Th2HgTe (Fm-3m)
functional: r²SCAN+rVV10
volume: 28.0 Å³/atom

orthorhombic SmNb₃O₉ (Pna2₁)
functional: r²SCAN
volume: 11.8 Å³/atom

triclinic Y₆CdTcSi₈O₂₈ (P1)
functional: r²SCAN
volume: 12.6 Å³/atom

orthorhombic La₂ScZrN₄ (Pmma)
functional: r²SCAN
volume: 14.4 Å³/atom